Se2 Te2 Ti1 V1 (Pm), 2D sheet, 2 layers thick; PBE+D3(BJ); nearest-neighbor distance averaged over all atoms 2.572 Å; z_max − z_min of the atomic positions 9.601 Å; mean interlayer spacing ⟨d⟩ 6.259 Å
Ga1 In1 N2(010) slab (Cm), 6.7 Å slab; DFT (PBEsol); nearest-neighbor distance averaged over all atoms 1.944 Å; slab thickness between the outermost nuclei 5.406 Å; minimum nearest-neighbour distance 1.845 Å
monoclinic GaTe (C2/m), sheet, 3 layers; PBE+D3(BJ); nearest-neighbor distance averaged over all atoms 2.560 Å; z_max − z_min of the atomic positions 20.14 Å; mean interlayer spacing ⟨d⟩ 7.333 Å
CrB (Cmcm), (001) surface, 5.8 Å film; DFT (PBEsol) (remark: doubtful); nearest-neighbor distance averaged over all atoms 1.922 Å; slab thickness between the outermost nuclei 4.348 Å; minimum nearest-neighbour distance 1.750 Å
HgGeSe2 (Pmn21), (100) surface, 7.8 Å film; DFT (PBEsol); nearest-neighbor distance averaged over all atoms 2.437 Å; slab thickness between the outermost nuclei 7.102 Å; minimum nearest-neighbour distance 2.338 Å
TaWMo (Fmm2), (010) surface, 6.8 Å film; DFT (PBEsol); nearest-neighbor distance averaged over all atoms 2.708 Å; slab thickness between the outermost nuclei 4.636 Å; minimum nearest-neighbour distance 2.677 Å
Mo1 Si4 W1(110) slab (Cmme), 5.9 Å slab; DFT (PBEsol); nearest-neighbor distance averaged over all atoms 2.426 Å; slab thickness between the outermost nuclei 5.364 Å; minimum nearest-neighbour distance 2.335 Å
SiGe7 (P-43m); DFT (PBEsol) (remark: doubtful: the result may have an error that comes from the set-up or the analysis); nearest-neighbor distance averaged over all atoms 2.426 Å